We ran HSE06@PBE on SnSi3O8 (P2/m) and found that its theoretical smallest direct gap is 5.096 eV.

We ran HSE06 hybrid DFT on Sr4SeTe3 (No. 65) (+2.4% strain applied along the [100] axis) and found that its volume is 36 Å³ per atom.

We ran GGA-PBEsol on Ti6CoPt (I4/mmm) (+2% biaxial strain in the (001) plane) (remark: doubtful: the average over energy may be far from the value at the Fermi level itself, and can even change the other way) and found that its density of states within about 0.2 eV of the Fermi level is 1.278 states/eV per atom.

We ran r2SCAN meta-GGA on LaWO4 (C2/c) (+2% biaxial strain in the (010) plane) and found that its longest distance from O to its first shell of neighbours is 2.254 Å and its strain normal to the (010) plane is -2.258 %.